At the rev-vdW-DF2 level, alpha-GeTe (space group R3m, no. 160) shows a density of 6.02 g/cm³ and an energy above competing phases of -52 meV/atom. In experiments on it, the density is 6.17 g/cm³ (single crystal, 298 K).

At the r2SCAN level, Hf3(BO3)4 (space group I-43d) shows a density of 5.85 g/cm³, an energy above competing phases of 221 meV/atom and a cohesive energy of 7.04 eV/atom.

At the PBEsol level, CsCuSiS3 (space group C2/m) shows a density of 3.25 g/cm³ and an energy above competing phases of 47 meV/atom.

According to r2SCAN, Cs2CrO4 (space group Cmc21) has a net moment of 0.00 μB/atom.

At the r2SCAN level, Hf7SnO (space group P3m1) shows a volume of 19.8 Å³/atom.

According to optB86b-vdW, AlGeS3 (space group R-3, no. 148) has an exfoliation energy of 22.9 meV/Å².

According to r²SCAN+rVV10, MgAl6As4Se4 (space group F-43m, no. 216) has a volume of 24.0 Å³/atom.

According to r2SCAN, a neutral Rh monovacancy (V(Rh)) in Ca2Mg9Rh4 (space group I4/mmm, no. 139) has a change of the net moment by a vacancy of 0.00 μB.

According to r²SCAN+rVV10, WMoO6 (space group P21/m, no. 11) has an energy of formation of -2.16 eV/atom.

According to r2SCAN, NbMo4As4 (space group I4/m) has a bulk modulus of 157 GPa.

According to HSE06, Mg3Ru(SO4)4 (space group C2/m, no. 12) has an energy of formation of -1.79 eV/atom.

At the r2SCAN level, Ti4NiCd4 (space group I4/mmm, no. 139) shows an energy above competing phases of 144 meV/atom, a cohesive energy of 3.07 eV/atom and a states at Fermi level of 0.62 per eV per atom.

At the r²SCAN+rVV10 level, the (100) surface of Li2MgB4C4 (space group P21/m) shows a semilocal electron affinity of 1.12 eV and a semilocal ionisation energy of 1.95 eV.

According to r2SCAN, KHf4Nb2N9 (10-1) (space group P2/m, no. 10) (remark: may be polar) has a surface energy of 1.27 J/m2.

At the r²SCAN+rVV10 level, Li2MgSnSe4 (space group Pmn21, no. 31) shows a shear modulus of 14 GPa and a Young's modulus of 36 GPa.

According to r2SCAN, K2Si2O5 (space group P21/c, no. 14) has a shear modulus of 24 GPa and a Young's modulus of 61 GPa. Measurements on K2Si2O5 (amorphous) find a shear modulus of 18 GPa and a Young's modulus of 48.9 GPa.

According to r2SCAN, LaMgGe (space group P4/nmm) has a net moment of 0.28 μB/atom.

According to r2SCAN, L12 Fe3Al has a volume of 12.1 Å³/atom.

According to r2SCAN, Pt3GaGe5 (space group Pmn21, no. 31) has a net moment of 0.00 μB/atom.

According to r²SCAN+rVV10, CuBi (space group Pmma) has a shear modulus of 15 GPa and a Young's modulus of 40 GPa.

According to r²SCAN+U, La15Cu16PdO48 (space group Cm) has a theoretical band gap of 0.30 eV.

According to r2SCAN, Mg12Pt10Zn3 (space group R3m, no. 160) has a density of 9.56 g/cm³, an energy above competing phases of 97 meV/atom, a cohesive energy of 3.96 eV/atom and a states at Fermi level of 0.24 per eV per atom.

According to r²SCAN+U+rVV10, TiMoSiO4(PO4)2 (space group P-1) has a density of 3.10 g/cm³.

At the r2SCAN level, SrCaBN2I (space group R3m, no. 160) shows a volume of 21.8 Å³/atom.